First-principles data

1. La3CuNi [Cmcm]: HSE06 (remark: doubtful: the cell and its end members may not have kept one structure) ΔH_mix relative to La3Cu2 (I4/mmm) and La3Ni2 (I4/mmm) 7.614 meV per atom